Computed values

| Compound | Symmetry | Case | Functional | Remark | Result |
|---|---|---|---|---|---|
| trigonal VPt<sub>4</sub>SSe<sub>9</sub> | P3m1, no. 156 | neutral missing Pt atom (site 2 of 4), calculated in a cell of 45 atoms | rMS-RPBEl | - | density of states within about 0.4 eV of the Fermi level 0.372 states/eV per atom; spin polarisation near the Fermi level 24.48 %; net spin moment of the cell 5.321 μB; largest spin moment on one atom 1.747 μB |
| tetragonal intermetallic Ba<sub>2</sub>CaMg<sub>3</sub> | P4/mmm, no. 123 | - | r²SCAN+SOC | - | density of states within about 0.4 eV of the Fermi level 0.898 states/eV per atom |
| orthorhombic intermetallic MoIr<sub>2</sub>Al<sub>8</sub> | Immm, no. 71 | neutral antisite Al on the Ir sublattice, calculated in a cell of 44 atoms | DFT (r2SCAN) | - | density of states within about 0.4 eV of the Fermi level 0.302 states/eV per atom |
| cubic intermetallic TaNbW<sub>2</sub> | F-43m, no. 216 | - | BLYP | - | density of states within about 0.4 eV of the Fermi level 0.673 states/eV per atom |
| tetragonal intermetallic MgZr<sub>4</sub>Cu | P4/mmm, no. 123 | - | hybrid DFT (HSE06) | - | density of states within about 0.4 eV of the Fermi level 0.613 states/eV per atom |
| tetragonal Pd<sub>4</sub>Zn<sub>2</sub>SnGe (palladium zinc tin germanide) | P4/mmm, no. 123 | neutral missing Zn atom (8-fold site), calculated in a cell of 32 atoms | hybrid DFT (HSE06) | - | density of states within about 0.4 eV of the Fermi level 0.313 states/eV per atom |
| monoclinic Nb<sub>2</sub>V<sub>2</sub>S<sub>5</sub>Te<sub>3</sub> | Pm, no. 6 | - | r²SCAN+D3(BJ) | - | density of states within about 0.4 eV of the Fermi level 0.330 states/eV per atom; spin polarisation near the Fermi level -36.06 %; largest spin moment on one atom 1.439 μB |
| monoclinic intermetallic La<sub>2</sub>Pd<sub>5</sub>Pt<sub>3</sub>Al<sub>6</sub> | Pm, no. 6 | - | AM05 | - | density of states within about 0.4 eV of the Fermi level 0.481 states/eV per atom |
| hexagonal Ca<sub>3</sub>ZnAl<sub>3</sub>Ge<sub>2</sub> (calcium zinc aluminum germanide) | P-62m, no. 189 | neutral antisite Al on the Ge sublattice, calculated in a cell of 27 atoms | hybrid DFT (HSE06) | - | density of states within about 0.4 eV of the Fermi level 0.242 states/eV per atom |
| tetragonal intermetallic CaMg<sub>2</sub>Au<sub>2</sub> | I4/mmm, no. 139 | Mg-site In, 1/10 substitution | r²SCAN+SOC | - | density of states within about 0.4 eV of the Fermi level 0.418 states/eV per atom |
| hexagonal intermetallic CaCu<sub>2</sub>Zn<sub>9</sub> | P6/mmm, no. 191 | - | hybrid DFT (HSE06) | - | density of states within about 0.4 eV of the Fermi level 0.217 states/eV per atom |
| Ni6Zn2C | Fm-3m | Al substituting for Zn, 1 in 8 | hybrid DFT (HSE06) | - | density of states within about 0.4 eV of the Fermi level 0.223 states/eV per atom |
| IrCo2Ga | F-43m | Zn substituting for Co (next to 4 Co and 4 Ir), 1 in 16 | DFT (PBEsol) | - | density of states within about 0.4 eV of the Fermi level 1.022 states/eV per atom; spin polarisation near the Fermi level -60.89 %; net spin moment of the cell 23.61 μB; largest spin moment on one atom 1.742 μB |
| CaCu5-type SrPt<sub>5</sub> | - | - | DFT (PBEsol) | - | density of states within about 0.4 eV of the Fermi level 0.680 states/eV per atom |
| triclinic intermetallic Pt<sub>7</sub>In<sub>3</sub> | P-1, no. 2 | - | WC | - | density of states within about 0.4 eV of the Fermi level 0.537 states/eV per atom |
| β-diniobium carbide | P-31m, no. 162 | - | r²SCAN+rVV10 | - | density of states within about 0.4 eV of the Fermi level 0.442 states/eV per atom |
| Ta2Nb3VN6 | P-6m2 | - | r²SCAN+SOC | - | density of states within about 0.4 eV of the Fermi level 0.248 states/eV per atom |
| tetragonal intermetallic TiTa<sub>2</sub>Nb<sub>3</sub>Ru<sub>6</sub> | I4mm, no. 107 | - | DFT (r2SCAN) | doubtful: the average over energy may be far from the value at the Fermi level itself, and can even change the other way | density of states within about 0.4 eV of the Fermi level 0.716 states/eV per atom |
| tetragonal NbWGeSi<sub>3</sub> | P4mm, no. 99 | neutral antisite W on the Nb sublattice, calculated in a cell of 24 atoms | DFT (r2SCAN) | - | density of states within about 0.4 eV of the Fermi level 0.230 states/eV per atom |
| orthorhombic intermetallic HfZrTa<sub>2</sub>Sn<sub>2</sub> | Fmm2, no. 42 | - | DFT (r2SCAN) | - | density of states within about 0.4 eV of the Fermi level 0.500 states/eV per atom; shear modulus (Hill average) 47.25 GPa; Young's modulus (Hill average) 127.4 GPa; Poisson's ratio (Hill average) 0.348; longitudinal speed of sound in a polycrystal 4.206 km/s; transverse speed of sound in a polycrystal 2.030 km/s |
| trigonal WMo<sub>2</sub>VSe<sub>8</sub> (tungsten molybdenum vanadium selenide) | P3m1, no. 156 | Mo-site Bi (site 2 of 2), 1/6 substitution | r²SCAN+rVV10 | - | density of states within about 0.4 eV of the Fermi level 0.209 states/eV per atom; spin polarisation near the Fermi level 2.40 %; net spin moment of the cell 3.417 μB; largest spin moment on one atom 1.161 μB |
| trigonal HfV<sub>3</sub>Ga<sub>2</sub>N<sub>2</sub> (hafnium vanadium gallium nitride) | P3m1, no. 156 | N-site P (next to 3 Hf and 3 V), 1/8 substitution | hybrid DFT (HSE06) | - | density of states within about 0.4 eV of the Fermi level 0.312 states/eV per atom |
| tetragonal TaWGe<sub>2</sub>Si<sub>2</sub> | P4/mmm, no. 123 | neutral missing Ge atom, calculated in a cell of 24 atoms | v2-sregTM | - | density of states within about 0.4 eV of the Fermi level 0.395 states/eV per atom |
| orthorhombic intermetallic Hf<sub>2</sub>ZrTi<sub>3</sub>In<sub>2</sub> | Fmmm, no. 69 | - | vdW-DF-cx | - | density of states within about 0.4 eV of the Fermi level 1.143 states/eV per atom |